First-principles data

NbW3Se7Te (space group P3m1) by HSE06+D3(BJ) → formation energy from the elements -0.64 eV/atom
tetragonal AgZn₂AlSe₄ (space group #121) by DFT (PBEsol) → formation energy from the elements -0.61 eV/atom
tetragonal ordered Ba₀.₂₅Sr₀.₂₅Ca₀.₅NiSi (space group #107) by DFT (r2SCAN) → formation energy from the elements -0.53 eV/atom
triclinic AgZnInSeS₂ (space group #1) by DFT (r2SCAN) → formation energy from the elements -0.68 eV/atom
tetragonal La₃AuGa₂ (space group #123) by hybrid DFT (HSE06) → formation energy from the elements -0.67 eV/atom
monoclinic Sr₂Ca₄Te₃Se₃ (space group #12) by DFT (r2SCAN) → formation energy from the elements -2.12 eV/atom
tetragonal MgHfSb (space group #129) by DFT (PBEsol) → formation energy from the elements -0.47 eV/atom
Ni2AuGa (space group P4/mmm) by DFT (PBEsol) → formation energy from the elements -0.26 eV/atom
Mo2BSi (space group P63/mmc) by PET-OMat-S (machine-learned potential) → formation energy from the elements -0.32 eV/atom
tetragonal Fr₅HBr₄ (space group #87) by mBEEF → formation energy from the elements -1.66 eV/atom
tetragonal NbMoCu₆ (space group #123) by hybrid DFT (HSE06) → formation energy from the elements 0.30 eV/atom
Na2Li2HfO4 (space group C2/m) by DFT (r2SCAN) → formation energy from the elements -2.61 eV/atom